Calculated properties

* tetragonal Mg2Y3Sc in P4/mmm, neutral vacancy on the Y sublattice (next to 8 Mg and 6 Y), 54-atom cell: N12 DOS within ~0.4 eV of E_F 1.405 states/eV per atom